CuMgScSe3 (P21/m) was studied in DFT-r2SCAN, where its elastic modulus c46 equals 6.6 GPa.
Within DFT-r2SCAN, BaSrF4 (I41/amd) is found to have a bulk modulus B of 67 GPa.
ordered Mg0.25Hg0.75Cl2 (R-3m) was studied in r²SCAN+rVV10 shifted to the HSE06 gap, where its long-wavelength refractive index equals 1.95, its optical dielectric constant equals 3.82, its n(589 nm) equals 2.01, its long-wavelength refractive-index anisotropy equals 0.062, its birefringence value (Δn) at λ = 589 nm equals 0.067 and its Abbe number equals 24.
Within DFT-r2SCAN, K6Be4O(CO3)6 (R-3) is found to have an energy above the ground-state hull of 0.0 meV atom⁻¹, a cohesive energy of 5.51 eV per atom and a density of 2.17 g/cm³.
Within DFT-r2SCAN, Nb2Ru5Ge (Pbam) is found to have an enthalpy of formation of -0.35 eV per atom.
CaAg2SiSe4 (I222) was studied in DFT-HSE06, where its calculated minimum direct energy gap equals 1.31 eV and its calculated SOC-corrected band gap equals 0.80 eV.
C14H16N2O6Zn (P-1) was studied in DFT-HSE06, where its calculated minimum direct energy gap equals 4.39 eV and its calculated SOC-corrected band gap equals 4.34 eV.
Within DFT-r2SCAN, AuCrSnS3 (Cmcm) is found to have a net magnetic moment μ of 0.00 μ_B/atom.
Within r²SCAN+rVV10, LiBa2As2 (C2/m) is found to have a density-of-states mass of conduction electrons of 1.0 m₀, an effective density of states for electrons at T = 300 K of 2.6e+19 per cm³, a ΔE to next CB of 0.34 eV, a hole effective mass of 0.71 m₀, a m*_DOS,h of 1.0 m₀ and a VB effective density of states at 300 K of 2.6e+19 per cm³.
Within DFT-r2SCAN, Ti2Ni2Zn3 (R-3m) is found to have an electric field gradient Vzz at Ti of 4.61 ×10²¹ V/m², an asymmetry parameter η of the Ti EFG tensor of 0.00, a Ti quadrupolar coupling constant CQ (absolute value) of 27.6 MHz, a frequency of the uppermost Ti NQR line of 5.90 MHz, an electric field gradient Vzz at Ni of 0.08 ×10²¹ V/m² and an asymmetry parameter η of the Ni EFG tensor of 0.00.
Within DFT-r2SCAN, Sr2Ca3Mg (Cmmm) is found to have a D(EF) of 1.08 per eV per atom.
Within r²SCAN + SOC, CaGeP2 (I-42d) is found to have a SOC-induced valence-band spin splitting of 0.00 meV and a conduction-band spin splitting of 5 meV.